1. PbTe (lead telluride) (No. 194): WC theoretical band-gap energy 1.08 eV [experiment: PbTe (phase not stated): band gap 0.32 eV (290 K, direct, at L point)]
2. Al2NAs (P3m1): r2SCAN N(E) within ~0.2 eV of E_F 0.081 states/eV per atom
3. AlN (aluminum nitride), -2.25% uniaxial strain along [11-20]: HSE06 theoretical E_g (direct) 5.726 eV [experiment: unstrained AlN (adamantine, P63mc): band gap 6.2 eV (300 K)]
4. intermetallic Co2Au (No. 194), at 6 GPa: r2SCAN magnetic moment 1.26 μB per atom
5. Pu2C3-type yttrium sesquicarbide, +2.25% biaxial strain in the (001) plane: r2SCAN volumetric mass density 4.899 g/cm^3, mean distance to the closest neighbouring atom 1.791 Å, minimum distance from C to its nearest neighbors 1.325 Å, longest center-to-vertex distance in the C coordination polyhedron 1.338 Å, strain perpendicular to the (001) plane -1.012 % [experiment: Y2C3 (Pu2C3 type, I-43d): density 5.09 g/cm³ (X-ray density; prepared at 70 kbar, 1300 C, X-ray diffraction)]
6. Sb6STe8, two-dimensional crystal, +1.6% biaxial strain in its plane: HSE03 theoretical E_g (direct) 0.970 eV
7. ordered MnS0.5Se0.5 (No. 12), +1.6% uniaxial strain along [001]: HSE06 theoretical band-gap energy 2.32 eV
8. CuAu-ordered GaAlAs2 (P-4m2), +2% biaxial strain in the (001) plane, other dimensions held: LDA lowest q = 0 optical phonon frequency ν_opt (minus sign if imaginary) 86.35 1/cm